Formula  Symmetry  Case  Functional  Remark  Result
Co  Fm-3m  step running along the [011] direction on the (100) facet, average over 8-fold coordinated Co atoms (neighbors within 2.94 Å) on the stepped (11 -1 1) surface with 13.5 Å wide terraces and unreconstructed single-layer steps  PBEsol  -  outward displacement from the bulk site (normal to the vicinal surface) -0.05 Å; mean change in its bond lengths from the bulk -1.0 %; centre of its occupied d states (relative to the Fermi level) -2.08 eV; atomic magnetic moment 1.81 μB
(0001) AlN surface  P6_3mc  wurtzite structure, slab thickness 19.9 Å, 1×1 cell relaxed, cleavage across the 1.90 Å interplanar gap, Al and N terminations, N-terminated side, Al site 0.38 Å beneath the surface atom  r²SCAN  may depend on the slab's thickness  outward displacement from the bulk site 0.00 Å; lateral displacement from the bulk site 0.00 Å; Bader charge 2.41 e; shortest Al-N distance 1.833 Å; atomic magnetic moment 0.02 μB